Computed values

HfNb4Mo (space group P4/mmm), (110) surface / DFT (PBEsol) / E_surf 2.27 J/m^2
SiTeS (space group P3_221) / Meep, on r2SCAN with the gap of HSE06 / extinction ratio of the wire grid at 193 nm 36.9 dB / wire-grid polarizer transmittance at 193 nm 28 %
Ag2CoIO6 (space group R3) / r2SCAN+U / incompressibility 118 GPa
niningerite (magnesium sulfide), temperature: 300 / HSE06 hybrid DFT / HSE06 BTE lattice thermal conductivity κ_L in the best-conducting direction at 300 K 15.73 W/(m K) / Tr(κ_L)/3 of the isotope-pure crystal at 300 K from the phonon Boltzmann equation with HSE06 16.45 W/(m K) / τ_4ph⁻¹/τ_tot⁻¹ for heat-carrying phonons at T = 300 K (HSE06, Boltzmann equation) 20.9 % / phonon mean free path at 50% cumulative lattice thermal conductivity at 300 K (BTE, HSE06) 16.9 nm / 300 K lattice thermal conductivity (LTC) along a from the Peierls–Boltzmann equation using HSE06 15.73 W/(m K) / phononic thermal conductivity κ_ph parallel to the crystallographic b axis at 300 K from the BTE at the HSE06 level 15.73 W/(m K)
Fe2OsAl2Si3 (space group P-1), temperature: 300 / r2SCAN meta-GGA / c-axis lattice thermal conductivity at 300 K from the Boltzmann transport equation with r2SCAN 8.41 W/(m K)
Ag2BeSiTe4 (space group I-42m) / HSE06+D3 / ΔE_f -0.11 eV/atom
ordered Ba0.5Sr1.5SiO4 (space group P2_1) / HSE06 hybrid DFT / theoretical VBM–CBM gap 6.44 eV
ordered RbNaSnSbBr0.5Cl0.5 (10-17) (space group R3m) / r2SCAN+rVV10 (remark: may be polar) / E_surf 0.43 J/m^2
CoTiTa2O8 (space group Cmmm) / r2SCAN+U / ΔE_f -2.90 eV/atom
ordered W0.5Mo0.5Se2 (space group P-6m2), carriers: holes / HSE06 with spin-orbit coupling where it matters, averaged at 300 K, over all directions / average hole effective mass (HSE06) 0.72 mₑ
Sc3S4 (space group I-43d) / r2SCAN meta-GGA / ΔE_f -2.01 eV/atom
ordered Zr0.25Ti0.75O2 (110) (space group I-42d) / r2SCAN+rVV10 / IP 7.17 eV
ordered Ge0.9Si0.1 (space group R3m), temperature: 300 / Boltzmann equation in r2SCAN / mean phonon thermal conductivity at 300 K calculated with the r2SCAN functional 45.6 W/(m K) / worst-direction phonon thermal conductivity k_ph at 300 K (Boltzmann transport, r2SCAN) 34.62 W/(m K) / max/min LTC anisotropy at 300 K (DFT-r2SCAN + BTE) 1.47 / average phonon broadening relative to mode frequency at 300 K from the BTE with the r2SCAN functional 0.39 % / relative coherence contribution to the lattice thermal conductivity at 300 K (BTE, r2SCAN) 0.30 %
GeP (germanium phosphide) (space group Pnnm), temperature: 300 / Boltzmann equation in PET-MAD, on a structure that the potential relaxed and DFT didn't / coherence (tunnelling) conductivity normalised to total κ_L at 300 K (BTE, MLIP force constants) 1.19 % / relative contribution of four-phonon processes to the scattering of heat-carrying modes at 300 K, from the Boltzmann transport equation with a machine-learned potential 7.6 % / phonon mean free path at 50% cumulative lattice thermal conductivity at 300 K (BTE, machine-learning potential) 40.0 nm / lattice thermal conductivity κ_a at 300 K (Boltzmann transport, ML potential) 6.61 W/(m K) / MLIP-BTE κ_l ∥ b at 300 K 8.18 W/(m K) / c-axis lattice thermal conductivity at 300 K from the Boltzmann transport equation with a machine-learned potential 18.17 W/(m K)
Mg2Ni3O8 (space group C2/m) / AMSET without the carriers' screening of phonons (r2SCAN's bands fitted to HSE06's, with spin-orbit coupling) / hole mobility at 600 K (AMSET) 1 cm²/Vs / AMSET-calculated p-type power factor maximized over carrier concentration at 600 K 3.6 μW/(cm K²) / S (AMSET, p = 10¹⁹ cm⁻³, T = 600 K) 592 μV/K / figure of merit zT at 600 K and optimal hole doping, using an assumed value of κ_l 0.20 / μ_h (AMSET, 600 K, second-best axis) 1 cm²/Vs / inverse hole lifetime due to polar phonons in the impurity-free crystal at 600 K 272.8 per ps
PbCdSiS4 (space group Fdd2) / HSE06 hybrid DFT / theoretical VBM–CBM gap 3.39 eV